DFT results

Formula, Space group, Theory, Result
HfTi3C2As2, P3m1, r2SCAN, shortest Ti–C distance 2.20 Å; shortest Hf–C distance 2.27 Å; shortest Ti–As distance 2.60 Å
Nb2V3Pt, P63/mmc, r2SCAN, NN V–V separation 2.39 Å; shortest V–Pt distance 2.60 Å; shortest Nb–Pt distance 2.93 Å
Sc2PdZn5, Cmcm, r2SCAN, NN Zn–Zn separation 2.47 Å; shortest Pd–Zn distance 2.55 Å; shortest Sc–Pd distance 2.79 Å; shortest Sc–Zn distance 2.79 Å
Ca12Zn6Ga, Im-3, r2SCAN, NN Zn–Zn separation 2.53 Å; shortest Ca–Zn distance 2.99 Å; shortest Ca–Ga distance 3.56 Å
CaIn4Bi2, P21/c, r²SCAN+rVV10, NN In–In separation 2.92 Å; shortest In–Bi distance 3.08 Å; shortest Ca–Bi distance 3.19 Å
CeCdSn2, P4/mmm, r2SCAN, shortest Cd–Sn distance 3.28 Å; shortest Ce–Sn distance 3.28 Å
NiCoFeO4, Imma, r²SCAN+U, shortest Fe–O distance 1.86 Å; shortest Co–O distance 1.92 Å; shortest Ni–O distance 2.01 Å
CsScSnF6, P3, r2SCAN, shortest Sc–F distance 1.95 Å; shortest Sn–F distance 2.19 Å; shortest Cs–F distance 2.95 Å
RbTl2Np3O12, R-3m, r2SCAN, shortest Np–O distance 1.82 Å; shortest Tl–O distance 2.79 Å; shortest Rb–O distance 3.00 Å
Sr3Sn4Sb, I4/mcm, r2SCAN, NN Sn–Sn separation 2.96 Å; shortest Sr–Sb distance 3.20 Å
AuIrTe2, R-3m, r²SCAN+rVV10, shortest Au–Te distance 2.58 Å; shortest Ir–Te distance 2.65 Å
Ca3GaP3, Cmce, r2SCAN, shortest Ga–P distance 2.37 Å; shortest Ca–P distance 2.90 Å
wurtzite GaSb, P63mc, r²SCAN+rVV10, shortest Ga–Sb distance 2.64 Å
B2 ScIr, -, r2SCAN, shortest Sc–Ir distance 2.78 Å
Sr4NiRh3O12, Im-3m, r²SCAN+U, shortest Rh–O distance 1.92 Å; shortest Ni–O distance 2.02 Å; shortest Sr–O distance 2.78 Å
LaPd4Au, F-43m, r2SCAN, NN Pd–Pd separation 2.67 Å; shortest La–Pd distance 3.15 Å; shortest Pd–Au distance 3.15 Å
Ba6W2ON6, R-3, r2SCAN, shortest W–N distance 1.85 Å; shortest Ba–O distance 2.70 Å
Fe6O7F5, C2, r²SCAN+U, shortest Fe–O distance 1.85 Å; shortest Fe–F distance 1.98 Å
Rb2PbSbH, P21/m, r²SCAN+rVV10, shortest Rb–H distance 2.88 Å; shortest Pb–Sb distance 2.99 Å
TaNbFe, I4mm, r2SCAN, shortest Ta–Fe distance 2.67 Å; shortest Nb–Fe distance 2.69 Å
HfNiRuAl, F-43m, r2SCAN, shortest Hf–Ni distance 2.67 Å; shortest Hf–Ru distance 2.67 Å; shortest Ni–Al distance 2.67 Å
Mg6InGa2, Immm, r2SCAN, NN Ga–Ga separation 2.50 Å; shortest Mg–Ga distance 2.71 Å; shortest Mg–In distance 3.04 Å
CoPd6Zn5, Immm, r2SCAN, shortest Pd–Zn distance 2.60 Å; shortest Co–Pd distance 2.65 Å
Mg3Rh2AuIn3, P-62m, r2SCAN, shortest Mg–Au distance 2.71 Å; shortest Mg–Rh distance 2.74 Å; shortest Rh–In distance 2.86 Å